Simulation summary

According to DFT-HSE06, a (110) film of YAlSi (about 7 Å thick (on the ordered crystal's own axes), with In for the outermost Al) has a density of electronic states g(E) within roughly 0.2 eV on either side of the Fermi level of 0.367 states/eV per atom.
At the DFT-PBEsol level, intermetallic Co5Ni2 [C2/m, no. 12] shows a density of electronic states g(E) within roughly 0.2 eV on either side of the Fermi level of 0.991 states/eV per atom, a spin polarization ratio near the Fermi energy of -69.56 %, a Voigt–Reuss–Hill shear modulus of 120.0 GPa, a Young's modulus (Voigt–Reuss–Hill average) of 308.6 GPa, a maximum local spin moment of 1.675 μB and a VRH Poisson's ratio of 0.286.
At the HSE06+D3(BJ) level, an atomically thin sheet of MoReSe4 (molybdenum rhenium selenide) [Pmmn, no. 59] (1L) shows a density of electronic states g(E) within roughly 0.2 eV on either side of the Fermi level of 0.376 states/eV per atom.
According to DFT (LDA), a (110)-oriented intermetallic Ti4Ga5Sn surface [P4/m, no. 83] (t_film = 17.9 Å) has a density of electronic states g(E) within roughly 0.2 eV on either side of the Fermi level of 0.739 states/eV per atom.
According to SCAN+rVV10, a (101)-oriented intermetallic VRuAg2 surface [P4/nmm, no. 129] (t_film = 8.6 Å) has a density of electronic states g(E) within roughly 0.2 eV on either side of the Fermi level of 0.449 states/eV per atom.
According to DFT-PBEsol, a (110)-oriented intermetallic MoRu2Al surface [P4/mmm, no. 123] (t_film = 8.4 Å) has a density of electronic states g(E) within roughly 0.2 eV on either side of the Fermi level of 0.781 states/eV per atom.
According to DFT-r2SCAN, a (101)-oriented intermetallic YSc4Pd5 surface [P4/mmm, no. 123] (t_film = 13.0 Å) has a density of electronic states g(E) within roughly 0.2 eV on either side of the Fermi level of 0.587 states/eV per atom.
At the HSE03 level, a (0001)-oriented C40 titanium disilicide surface (t_film = 10.9 Å) shows a density of electronic states g(E) within roughly 0.2 eV on either side of the Fermi level of 0.347 states/eV per atom.
At the DFT-HSE06 level, Pd5Au [Cmmm] shows a density of electronic states g(E) within roughly 0.2 eV on either side of the Fermi level of 1.034 states/eV per atom.
At the DFT-PBEsol level, a (11-20)-oriented intermetallic SrAuAg2 surface [R3m, no. 160] (t_film = 4.7 Å) shows a density of electronic states g(E) within roughly 0.2 eV on either side of the Fermi level of 0.376 states/eV per atom.
According to r2SCAN+D3(BJ), a (110)-oriented intermetallic Zr4AuAg surface [P4/mmm, no. 123] (t_film = 6.9 Å) has a density of electronic states g(E) within roughly 0.2 eV on either side of the Fermi level of 1.439 states/eV per atom.
According to DFT-HSE06, Y2SnN (yttrium tin nitride) [R-3m, no. 166] has a density of electronic states g(E) within roughly 0.2 eV on either side of the Fermi level of 0.226 states/eV per atom and an average band velocity magnitude at EF of 6.984 10⁵ m/s.
According to HISS, a (100)-oriented intermetallic ScZr2Zn5 surface [I4/mmm, no. 139] (t_film = 11.1 Å) has a density of electronic states g(E) within roughly 0.2 eV on either side of the Fermi level of 0.522 states/eV per atom.
According to SOGGA, a (010) film of Sc3Sb2Te (about 12 Å thick ({110} on the underlying cubic axes), with As for the outermost Sb) has a density of electronic states g(E) within roughly 0.2 eV on either side of the Fermi level of 0.745 states/eV per atom.
At the DFT-PBEsol level, a (010)-oriented Sr2GaSbP surface [P2_1/m, no. 11] (t_film = 6.6 Å) shows a density of electronic states g(E) within roughly 0.2 eV on either side of the Fermi level of 0.364 states/eV per atom.
According to DFT-r2SCAN, the (001) surface of MgY6Ru5 [Immm] (14.4 Å film) has a density of electronic states g(E) within roughly 0.2 eV on either side of the Fermi level of 0.755 states/eV per atom.
According to DFT (LDA), a (100)-oriented YRu2GeSi surface [I4mm, no. 107] (t_film = 8.3 Å) has a density of electronic states g(E) within roughly 0.2 eV on either side of the Fermi level of 0.819 states/eV per atom.
According to DFT-PBEsol, a (0001)-oriented film of intermetallic Sc3Rh2 (approximately 11 Å thick, with Zr on the outermost Sc sites) has a density of electronic states g(E) within roughly 0.2 eV on either side of the Fermi level of 0.791 states/eV per atom.
According to HISS, the (010) surface plane of Sc3RhCo2Ge3 (scandium rhodium cobalt germanide) [Amm2, no. 38] (t_film = 5.5 Å) has a density of electronic states g(E) within roughly 0.2 eV on either side of the Fermi level of 0.302 states/eV per atom, a spin polarization ratio near the Fermi energy of 6.74 % and a maximum local spin moment of 1.882 μB.
At the DFT-r2SCAN level, a (10-10) film of Hf6Sn2Ge (about 13 Å thick (on the ordered crystal's own axes), with In for the outermost Sn) shows a density of electronic states g(E) within roughly 0.2 eV on either side of the Fermi level of 0.902 states/eV per atom.
According to DFT-PBEsol, a (11-20)-oriented intermetallic Ta3W3Mo surface [R3m, no. 160] (t_film = 9.0 Å) has a density of electronic states g(E) within roughly 0.2 eV on either side of the Fermi level of 0.817 states/eV per atom.
According to DFT-HSE06, Ti6AuAs2 (titanium gold arsenide) [P-62m, no. 189] has a density of electronic states g(E) within roughly 0.2 eV on either side of the Fermi level of 0.473 states/eV per atom.
At the DFT-HSE06 level, the (0001) surface of Au3In3Sb [R-3] (11.2 Å film) (remark: doubtful) shows a density of electronic states g(E) within roughly 0.2 eV on either side of the Fermi level of 0.329 states/eV per atom.
According to DFT-r2SCAN, the (110) surface plane of tantalum diarsenide (TaAs2) [I4/mmm, no. 139] (t_film = 9.6 Å) has a density of electronic states g(E) within roughly 0.2 eV on either side of the Fermi level of 0.314 states/eV per atom.